cubic lithium sulphide, (110) slab, 10.1 Å film / LDA (VWN) (remark: doubtful: it includes the strain energy of another functional's geometry) / surface energy 0.6 J/m²
Fe$_7$GaN$_2$ (Fm$\bar{3}$m, No. 225) / DFT (r2SCAN) / lattice constant a 7.592 Å